Calculated properties

Y2Cu2Sn (space group Cmmm) / r2SCAN / partial DOS of Y 4d states at EF per eV and Y atom 1.18 / partial DOS of Cu 3d states at EF per eV and Cu atom 0.091 / partial DOS of Sn 5s states at EF per eV and Sn atom 0.036 / partial DOS of Sn 5p states at EF per eV and Sn atom 0.38
MnFeAl (space group Pnma) / r2SCAN / partial DOS of Mn 3d states at EF per eV and Mn atom 0.33 / partial DOS of Fe 3d states at EF per eV and Fe atom 0.46 / partial DOS of Al 3p states at EF per eV and Al atom 0.18
Sr5Zn2Ga5 (space group C2/m) / r2SCAN / partial DOS of Sr 4d states at EF per eV and Sr atom 0.46 / partial DOS of Zn 3d states at EF per eV and Zn atom 0.013 / partial DOS of Ga 4s states at EF per eV and Ga atom 0.018 / partial DOS of Ga 4p states at EF per eV and Ga atom 0.86
CaY2Se3 (space group Immm) / r2SCAN / partial DOS of Ca 3d states at EF per eV and Ca atom 0.24 / partial DOS of Y 4d states at EF per eV and Y atom 0.85 / partial DOS of Se 4p states at EF per eV and Se atom 0.065